First-principles data

Compound & Case & Method & Remark & Result \\
\hline
amorphous Al2O3 surface at a coverage of 7.2 OH per nm² & surface O atom (bonded to H and 2 Al; donating an H bond to O; 2.5 Å below the adsorbate-free surface's top heavy atom) beside intact adsorbed TiBr4, coverage = 0.90/nm2 & r2SCAN ΔSCF on r2SCAN+rVV10 geometries & its lab check passed, but had no case like this; one small patch, and a learned potential made the glass; the surface is metastable, as it has a lower form; partly dissociated, with a bond stretched by over 18%; a bond of the surface opens & E_B(O 1s) (adsorbate-free surface E_vac = 0, calibrated to one experimental line) 537.90 eV; ΔE_B(O 1s) relative to the substrate line 1.87 eV; initial-state component of the O 1s binding energy shift with respect to the substrate line 1.39 eV; O 1s final-state shift vs. the substrate line 0.48 eV \\
amorphous SiO2 surface at a coverage of 4.1 OH per nm² & surface O atom (bonded to Si, and to W of the adsorbate; 0.4 Å below the adsorbate-free surface's top heavy atom; one of 3 alike) beside the adsorbed product of the step O-H* + (O)2WF4* → (O)3WF3* + HF (earlier: WF6 binds at O-H and loses F as HF, then the grafted group loses F as HF to another O-H), coverage = 0.69/nm2 & HSE06 ΔSCF on r2SCAN+rVV10 geometries & its lab check passed, but had no case like this; one small patch, and a learned potential made the glass; the surface is metastable, as it has a lower form; the product may have lower forms & E_B(O 1s) (adsorbate-free surface E_vac = 0, calibrated to one experimental line) 537.85 eV; ΔE_B(O 1s) relative to the substrate line -0.32 eV \\
bare Ru(0001) & O atom (bonded to H and C, and to Ru of the surface) of intact adsorbed EtOH, coverage 0.99 per nm² & RPBE ΔSCF on r2SCAN+rVV10 geometries & - & Fermi-referenced O 1s XPS binding energy calibrated to a single measured peak 532.85 eV \\
amorphous InGaZnO4 surface at a coverage of 6.9 OH per nm² & surface O atom (bonded to Zn and Ga, and to B of the adsorbate; 0.5 Å below the adsorbate-free surface's top heavy atom) beside reacted B2H6 (split into B2H5 (on O) and H (on Ga)), coverage = 0.86/nm2 & r2SCAN ΔSCF on r2SCAN+rVV10 geometries & its lab check passed, but had no case like this; one small patch, and a learned potential made the glass; the surface is metastable, as it has a lower form; other products may be lower & E_B(O 1s) (adsorbate-free surface E_vac = 0, calibrated to one experimental line) 536.48 eV; ΔE_B(O 1s) relative to the substrate line 1.94 eV; initial-state component of the O 1s binding energy shift with respect to the substrate line 0.88 eV; O 1s final-state shift vs. the substrate line 1.06 eV \\
bare monoclinic ZrO2(-111) & O atom (in C2H3O2; bonded to C, and to Zr of the surface; one of 2 alike) of reacted acetic acid (split into C2H3O2 (on Zr) and H (on O)), coverage 0.75 per nm² & PBEsol ΔSCF on r2SCAN+rVV10 geometries & its lab check passed, but had no case like this; other products may be lower & E_B(O 1s) (adsorbate-free surface E_vac = 0, calibrated to one experimental line) 537.16 eV; ΔE_B(O 1s) relative to the substrate line 1.83 eV \\
Si(100)-(2×1):H with H–Si–Si–H dimers & O atom (in C2H5O; bonded to C, and to Si of the surface) of reacted MeCHO (turned into C2H5O (with H from the slab, on Si)), coverage = 0.85/nm2 & r2SCAN ΔSCF on r2SCAN+rVV10 geometries & other products may be lower & E_B(O 1s) (adsorbate-free surface E_vac = 0, calibrated to one experimental line) 536.23 eV \\
hydroxyl-covered wurtzite-type ZnO(0001) bearing 5.6 bridge-bonded OH groups per square nanometer & surface O atom (bonded to H and 2 Zn; donating an H bond to O; 0.2 Å above the adsorbate-free surface's top heavy atom) beside reacted EtOH (split into C2H5O (on Zn) and H (on O)), coverage = 0.92/nm2 & r2SCAN ΔSCF on r2SCAN+rVV10 geometries & the slab has an unscreened polarization field; the slab's own field lowers the top's lines by roughly 0.2 eV against the substrate's; other products may be lower & E_B(O 1s) (adsorbate-free surface E_vac = 0, calibrated to one experimental line) 533.49 eV; ΔE_B(O 1s) relative to the substrate line 0.22 eV; initial-state component of the O 1s binding energy shift with respect to the substrate line -0.67 eV \\
MIM structure with a monoclinic HfO2(010) dielectric, TiN(001) electrodes and 3.7 × 10¹⁴ cm⁻² of excess O & added O atom (bonded to 5 Ti at 2.05 to 2.29 Å; 2.3 Å into the electrode from the electrode's outer plane) at interstitial O (2.3 Å into the electrode from the electrode's outer plane) in a stack & r2SCAN ΔSCF & atoms' shifts narrowly missed their lab check; one small model of the interface; includes a wider rearrangement of the stack; atoms move off their sites & XPS binding energy of O 1s with respect to the Fermi level, calibrated to a single experimental line 530.67 eV \\
clean GaN(10-10) & O atom (in ClMoO2; bonded to Mo, and to Ga of the surface) of the adsorbed product of the step MoO2Cl2 → MoO2Cl* + Cl*, coverage = 1.01/nm2 & r2SCAN ΔSCF on r2SCAN+rVV10 geometries & its lab check passed, but had no case like this; the product may have lower forms; less sure, as electrons probably drifted into a level that the hole pulls down & E_B(O 1s) (adsorbate-free surface E_vac = 0, calibrated to one experimental line) 535.65 eV \\
clean Mo(110) surface & O atom (bonded to C, and to 2 Mo of the surface; one of 2 alike) of intact adsorbed CO2, coverage = 0.89/nm2 & RPBE ΔSCF on r2SCAN+rVV10 geometries & at best metastable, as a reacted form is lower & Fermi-referenced O 1s XPS binding energy calibrated to a single measured peak 531.05 eV \\
clean Pd(111) surface & O atom (in ClMoO2; bonded to Mo) of the adsorbed product of the step MoO2Cl2 → MoO2Cl* + Cl*, coverage = 0.95/nm2 & RPBE ΔSCF on r2SCAN+rVV10 geometries & its lab check passed, but had no case like this; the product may have lower forms & Fermi-referenced O 1s XPS binding energy calibrated to a single measured peak 529.56 eV \\
Ir(111)-(2×2)-O (θ = 1/4, fcc sites) & surface O atom (bonded to Ir, and to P of the adsorbate; 0.9 Å above the adsorbate-free surface's top heavy atom) beside reacted PCl3 (split into Cl2P (on Ir and O) and Cl (on Ir)), coverage = 0.98/nm2 & RPBE ΔSCF on r2SCAN+rVV10 geometries & its lab check passed, but had no case like this; other products may be lower & Fermi-referenced O 1s XPS binding energy calibrated to a single measured peak 530.33 eV \\
surface-hydroxylated m-HfO2(-111) (2.3 OH_t and 2.3 OH_br per nm²) & surface O atom (bonded to 3 Hf, and to Hf of the adsorbate; 1.0 Å below the adsorbate-free surface's top heavy atom) beside the adsorbed product of the step O-H* + O-Hf(NEtMe)3* → (O)2Hf(NEtMe)2* + HNEtMe (earlier: Hf(NEtMe)4 binds at O-H and loses NEtMe as HNEtMe), coverage = 0.76/nm2 & HSE06 ΔSCF on r2SCAN+rVV10 geometries & its lab check passed, but had no case like this; the product may have lower forms & E_B(O 1s) (adsorbate-free surface E_vac = 0, calibrated to one experimental line) 535.28 eV; ΔE_B(O 1s) relative to the substrate line 0.08 eV \\
SiO2 on Si(001) (model 2) & mean line of the regular O atoms inside the amorphous SiO2 in a stack & PBEsol ΔSCF on HSE06 geometries & one small model of the interface & O 1s binding energy relative to the Si valence band maximum, calibrated to one experimental peak 532.74 eV \\
a-Si3N4 with 4.3 NH2/nm² and 4.3 NH/nm² & O atom (in C4H8O; bonded to C, and to Si of the surface) of reacted butanal (inserted into a surface Si-N bond), coverage = 0.86/nm2 & HSE06 ΔSCF on r2SCAN+rVV10 geometries & its lab check passed, but had no case like this; one small patch, and a learned potential made the glass; the surface is metastable, as it has a lower form; other products may be lower & E_B(O 1s) (adsorbate-free surface E_vac = 0, calibrated to one experimental line) 535.28 eV \\
clean W(110) surface & O atom (bonded to Mo, and to 2 W of the surface) of intact adsorbed MoO2Cl2, coverage = 0.88/nm2 & PBEsol ΔSCF on r2SCAN+rVV10 geometries & its lab check passed, but had no case like this; partly dissociated, with a bond stretched by over 18%; at best metastable, as a reacted form is lower & Fermi-referenced O 1s XPS binding energy calibrated to a single measured peak 530.51 eV \\